Computed values

La-Ag-Al compound LaAg2Al2 [I4/mmm]
functional: HSEsol
lowest optical phonon at the zone centre (negative if imaginary): 58.05 cm⁻¹

Bi2STeBr2 [P3m1], at the lattice parameters of Bi2STeCl2
functional: optPBE-vdW
lowest optical phonon at the zone centre (negative if imaginary): 23.44 cm⁻¹

wurtzite InAs
functional: GGA-PBEsol
lowest optical phonon at the zone centre (negative if imaginary): 38.33 cm⁻¹

aluminum tin telluride (AlSnTe3) [P-31m]
functional: r2SCAN+rVV10
lowest optical phonon at the zone centre (negative if imaginary): 32.03 cm⁻¹